Computed values

r2SCAN+rVV10 run on VMo2Se2S4 (P3m1) finished: saturation magnetisation μ_0M_s = 0.067 T
HSE06 run on Mn3Cr3O8 (C2/m) finished: theoretical bandgap = 2.49 eV
r²SCAN run on CaPbTeO6 (P312) finished: CBM effective mass = 0.44 m0
r2SCAN+U run on Na2CuCoF6 (P2_1/c) finished: Cu NQCC (absolute value) = 122 MHz, highest Cu NQR frequency = 68.7 MHz, main component V_zz of the EFG tensor at Co = 9.39 ×10²¹ V/m², EFG asymmetry (Co) = 0.48, Co NQCC (absolute value) = 95.4 MHz, highest Co NQR frequency = 20.0 MHz